DFT results

| Formula | Space group | Case | Theory | Density of states within about 0.4 eV of the Fermi level [states/eV per atom] |
|---|---|---|---|---|
| Mn₂B | #70 | +3% (100) biaxial strain, out-of-plane dimension fixed | TPSS | 1.113 |